DFT results

An In atom (bonded to 5 O; to 6 O without the defect; 2.34 Å from the defect) at an O vacancy (charge +2; the missing O was bonded to 2 In and 2 Ga; nearest metals Ga at 2.2 Å, Ga at 2.3 Å, In at 2.3 Å, In at 2.4 Å and Ga at 3.6 Å) in amorphous indium gallium oxide with an atomic In:Ga ratio of 3:1 was studied in LAK on r²SCAN geometries (remark: such values missed their lab check, which had only other elements; a learned potential made the glass), where its ¹¹⁵In C_Q equals 189 MHz.

Within HSE06 on r²SCAN geometries, an In atom (bonded to 6 O; 3.92 Å from the defect) at interstitial H (charge -1; as H on metal; nearest metals In at 1.8 Å, In at 2.1 Å, In at 2.8 Å, In at 3.1 Å and In at 3.2 Å) in amorphous indium zinc oxide with an atomic In:Zn ratio of 5:1 (remark: such values missed their lab check, which had only other elements; a learned potential made the glass; usually not the lowest form at this charge; the sign means little, as η is near 1) is found to have a ¹¹⁵In C_Q of -216 MHz.

Within LAK on r²SCAN geometries, an In atom (bonded to 5 O; 3.57 Å from the defect) at an O vacancy holding two H (charge +2; as one H on metal and a hydroxyl; the missing O was bonded to 2 In and 1 Ga; nearest metals Ga at 1.9 Å, In at 2.2 Å, In at 2.2 Å, In at 3.4 Å and In at 3.7 Å) in amorphous indium gallium oxide with an atomic In:Ga ratio of 2:1 (remark: such values missed their lab check, which had only other elements; a learned potential made the glass) is found to have a ¹¹⁵In C_Q of -172 MHz.

Within HSE06 on r²SCAN geometries, an In atom (bonded to 6 O; 3.55 Å from the defect) at an O vacancy (charge +2; the missing O was bonded to 2 In and 1 Ga; nearest metals Ga at 1.8 Å, In at 2.0 Å, In at 2.5 Å, In at 3.4 Å and Zn at 3.5 Å) in amorphous In-Ga-Zn oxide (In:Ga:Zn = 3:1:1) (remark: such values missed their lab check, which had only other elements; a learned potential made the glass; includes a lasting rearrangement of the glass) is found to have a ¹¹⁵In C_Q of 78 MHz.

Within HSE06 on r²SCAN geometries, an In atom (with a share of the trapped electrons; neighbours O at 2.13, 2.14, 2.24 and 2.35 Å; nearest metal In at 2.79 Å; 2.84 Å from the defect) at interstitial H (charge -1; as a hydroxyl; nearest metals Ga at 2.6 Å, In at 2.7 Å, In at 2.9 Å, In at 2.9 Å and Ga at 2.9 Å) in amorphous indium gallium oxide with an atomic In:Ga ratio of 1:1 (remark: such values missed their lab check, which had only other elements; a learned potential made the glass; metals trap two of the electrons, and in HSE06 such forms are almost never as stable as charge +1) is found to have a ¹¹⁵In C_Q of -268 MHz and an asymmetry ηQ of the quadrupole coupling tensor of 0.49.